DFT results

With transition-state theory on HSE06-D3(BJ)//r²SCAN+rVV10 with a ωB97M-V cluster correction, we obtain for the reaction CH3* + H* → CH4(g) (recombinative desorption) at two neighbouring rebonded atoms at a step's foot (Si-CH3 and Si-H) on otherwise Cl-covered Si(001)-(2×1) with SB steps (rebonded) (4.73 nm² cell) (remark: r2SCAN+rVV10 missed its lab check on barriers; a state with two lone dangling bonds may have a lower, spin-polarized form) a log10 of the rate constant in s⁻¹ at 400 °C of -10.8, a log10 of the rate constant in s⁻¹ at 600 °C of -5.3, a log10 of the rate constant in s⁻¹ at 800 °C of -1.8 and a log10 of the rate constant in s⁻¹ at 1000 °C of 0.6.
Calculations on Ag ((110) top surface, current in that plane and perpendicular to [1-10], single crystal with fully diffuse surfaces) with r²SCAN + a Boltzmann size-effect model yield an electrical resistivity as a 5 nm thin film at 295 K of 10.8 μΩ-cm, an electrical resistivity as a 10 nm thin film at 295 K of 6.57 μΩ-cm and an electrical resistivity as a 20 nm thin film at 295 K of 4.22 μΩ-cm.
With r²SCAN, we obtain for an O atom (neighbours Ga at 1.81 Å (which has 4 O), In at 2.15 Å (6 O), In at 2.16 Å (4 O); 2.86 Å from the defect) at an O vacancy holding one H (charge -1; as H on metal; the missing O was bonded to 2 In, 1 Ga and 1 Zn; nearest metals Ga at 2.1 Å, In at 2.1 Å, Zn at 2.4 Å, In at 2.5 Å and In at 3.6 Å) in amorphous In-Ga-Zn oxide (In:Ga:Zn = 3:2:1) (remark: not checked against measurements; a learned potential made the glass; metals trap two of the electrons, and in HSE06 such forms are almost never as stable as charge +1; includes a lasting rearrangement of the glass; without the cell's charged background, about 0.2 eV higher per unit of positive charge; with the core hole its sign may differ) an O 1s BE shift (initial state only) vs. mean O BE of the defect-free film of -0.58 eV and an initial-state contribution to the O 1s binding energy shift, referenced to the same atom with no defect present of -0.71 eV.
Calculations on the reaction Ru(C6H6)(chd)(g) + 24 N2O(g) → Ru(s) + 12 CO2(g) + 7 H2(g) + 24 N2(g) (chd: 1,3-cyclohexadiene) with ωB97M-V with measured sublimation enthalpies (remark: this method missed its lab check) yield a ΔH_rxn(298 K) of -73.04 eV.
With PBEsol + dilute-defect thermodynamics, we obtain for an yttrium-on-aluminum antisite defect in Al₃Y (P6₃/mmc) (remark: not checked against measurements) an effective formation energy at 300 °C in the stoichiometric crystal of 2.50 eV, an apparent activation energy of defect formation at 300 °C for a 0.2 at.% Al excess of 4.10 eV and an apparent activation energy of defect formation at 300 °C for a 0.2 at.% Y excess of 0.00 eV.
With ωB97M-V//r²SCAN+rVV10, we obtain for the reaction Ca(Me2amd)* + H(Me2amd)(g) → Ca(Me2amd)2* + H* (on O) (Me2amd = N,N'-dimethylacetamidinate) at a top Ca atom (originally bonded to 5 O) on bare CaO(100) (1.37 nm² cell) (remark: not checked against measurements; a state may be metastable) a ligand uptake energy (negative = exothermic) of -1.21 eV.
Calculations on the reaction SnCl4(g) + H* → SnCl3* + HCl(g) (exchange with a surface group; the two bonds swap partners) at a surface Ge atom next to Si on hydrogen-passivated silicon (001) surface with 2×1 periodicity (2.36 nm² cell) with transition-state theory on r²SCAN+rVV10 (remark: not checked against measurements; a lower path may exist) yield a log10 k (s⁻¹) for barrier crossing from the adsorbed state, 800 °C of 7.5 and a log10 k (s⁻¹) for barrier crossing from the adsorbed state, 1000 °C of 8.4.
With rev-vdW-DF2, we obtain for SiHCl* → SiH* + Cl* on the Si-terminated TaSi₂(101̄2) surface a length of the breaking Si-Cl bond in the transition state of 2.71 Å, an abs(ν_imag) at the TS, rigid slab of 118 cm^-1, a q_ads(TS), net Bader charge of -0.52 e and a ΔZPE‡ (forward) of -0.01 eV.
With RPBE-D3//r²SCAN+rVV10, we obtain for SiCl₄ adsorbed on bare Ge(111), with adatoms and rest atoms (2×2) (coverage 0.60 per nm², intact) (remark: the same calculation in r2SCAN+rVV10 missed its lab check; at best metastable, as a reacted form is lower in r2SCAN+rVV10) a binding energy to the surface (negative if bound) of -0.45 eV.
With r²SCAN, we obtain for wurtzite AlN with Sr on 4.17% of the cation sites and Zr on 4.17% of the cation sites (stress-free, one quasi-random Al44Sr2Zr2N48 cell, single domain) (remark: not checked against measurements) a piezoelectric constant e33 of 1.65 C m⁻², a piezoelectric constant e31 of -0.57 C m⁻², a piezoelectric constant e15 of -0.34 C m⁻² and an e31,f of -1.12 C m⁻².
With r²SCAN + SOC, we obtain for cubic BaPtAs (r2SCAN structure) (remark: without dispersion, so weakly bound layers or chains may lie too far apart) a G/A (ballistic) across (001) of 0.0984 ×10¹⁵ S/m², a G/A (ballistic) across (110) of 0.0996 ×10¹⁵ S/m² and a G/A (ballistic) across (111) of 0.101 ×10¹⁵ S/m².
With HSE06 on r²SCAN geometries, we obtain for an O atom (bonded to 3 In; 2.62 Å from the defect) at an O vacancy (charge +2; the missing O was bonded to 2 In and 1 Ga; nearest metals Ga at 2.0 Å, In at 2.4 Å, Zn at 2.8 Å, Ga at 2.8 Å and In at 2.8 Å) in low-density amorphous InGaZnO₄ (4.75 g/cm³) (remark: such values missed their lab check; a learned potential made the glass; includes a lasting rearrangement of the glass) a ¹⁷O QCC (C_Q) of 6.31 MHz.
With r²SCAN, we obtain for interstitial oxygen near the interface of SiO₂ on Si₃N₄ (3.2 Å into the amorphous Si3N4 from interface 1, bonded to 2 Si at charge 0, bonded to 2 Si at charge -2, Fermi level at the VBM of amorphous Si3N4, against O2 molecules) (remark: one site in one model; probably a metastable form; not converged with the cell's size; not checked against measurements) a formation energy (q = -2) of -0.15 eV.
With r²SCAN+rVV10, we obtain for m-phase Hf₀.₅Zr₀.₅O₂ (P21/c) containing aluminum at 6.25% and tantalum at 6.25% of all cations (stress-free, one quasi-random Hf14Zr14Al2Ta2O64 cell) (remark: not checked against measurements) an energy relative to the polar orthorhombic Pca2_1 phase of -38.7 meV per formula unit.
With HSE06-D3(BJ)//r²SCAN+rVV10, we obtain for the reaction MoCl5 → MoCl4* + Cl* at a full inhibitor layer of butylphosphonic acid (bound by BuPO3H2 + OH* → PC4H10O3* + H2O; 3.3 per nm²) on amorphous HfO₂ with 6.7 OH per 100 Å² of surface (1.19 nm² cell) (remark: not checked against measurements; one patch of a glass that a learned potential made) a reaction energy before product desorption, relative to the separated reactants of -0.54 eV.
With rev-vdW-DF2, we obtain for the reaction CH2CC* → CHCC* + H* on Si-terminated PtSi(011) (axes b < a < c) (remark: this method missed its lab check; the barrier may be too low, as DFT didn't follow the whole path) a forward activation barrier from the adsorbed reactant of 1.73 eV.